Calculated properties

Q: What does PBEsol at r2SCAN's lattice give for O on P's site next to interstitial H in zinc-blende GaP [F-43m] (charge 0, C3v symmetry) (remark: the cell may be too small)?
A: The defect bond length d_H-Ga from a single-k-point calculation in the 64-site supercell is 1.549 angstrom and the defect bond length d_O-H from a single-k-point calculation in the 64-site supercell is 1.921 angstrom.